Computed values

the gas-phase dissociation CNMe → CH2NC + H, parent molecule: methyl isocyanide
functional: ωB97M-V//ωB97X-D3(BJ)
remark: not checked against measurements
ΔE_diss(0 K): 4.04 eV